| formula | case | method | remark | result |
|---|---|---|---|---|
| Ni(Me-amd) adsorbed on Al/Ni-terminated NiAl(110) | Me-amd: N,N'-dimethylacetamidinate | rev-vdW-DF2 | - | Bader charge on the adsorbate (net) -1.01 e; work function change upon adsorption at one adsorbate per 0.94 nm² -1.39 eV; highest harmonic vibrational frequency of the adsorbate 3064 cm-1 |
| Ta(NMe2)5 adsorbed on bare CoSi2(111), ending in a Si-Co-Si trilayer | coverage 0.91 per nm², intact | r2SCAN+rVV10 | at best metastable, as a reacted form is lower in r2SCAN+rVV10 | Bader charge on the adsorbate (net, positive for electron loss) -0.11 e; adsorbate-induced work-function shift, Δφ -2.12 eV |